First-principles data

Crystal; Symmetry; Method; Density of states within about 0.4 eV of the Fermi level [states/eV per atom]
SbGaSe2Te; P3m1; r²SCAN; 0.214